1. WFrCl₆ (C2/c, No. 15): r2SCAN+U+rVV10 electron effective mass for density of states calculations 6.7 m₀, electron effective density of states (Nc) at 300 K 4.4e+20 per cm³, energy separation to the next conduction band of the same spin 0.02 eV, hole effective mass mp* 8.1 m₀, DOS effective mass m*_DOS (holes) 8.7 m₀, 300 K effective density of valence-band states NV 6.4e+20 per cm³
2. RbO₂ (Immm, No. 71): DFT-r2SCAN electron effective mass for density of states calculations 2.0 m₀, electron effective density of states (Nc) at 300 K 7e+19 per cm³, ΔE from CBM to opposite-spin CBM 3.90 eV, hole effective mass mp* 3.9 m₀, DOS effective mass m*_DOS (holes) 3.0 m₀, 300 K effective density of valence-band states NV 1.3e+20 per cm³
3. NbKCsSe₂S (C2/m, No. 12): r2SCAN+rVV10 electron effective mass for density of states calculations 1.6 m₀, electron effective density of states (Nc) at 300 K 5.2e+19 per cm³, E_CB2 − E_CB1 0.43 eV, hole effective mass mp* 3.0 m₀, DOS effective mass m*_DOS (holes) 6.5 m₀, 300 K effective density of valence-band states NV 4.2e+20 per cm³
4. NaTlMnBr6 (P312): r2SCAN+U+rVV10 electron effective mass for density of states calculations 0.26 m₀, electron effective density of states (Nc) at 300 K 3.4e+18 per cm³, energy separation to the next conduction band of the same spin 0.59 eV, hole effective mass mp* 1.3 m₀, DOS effective mass m*_DOS (holes) 2.6 m₀, 300 K effective density of valence-band states NV 1e+20 per cm³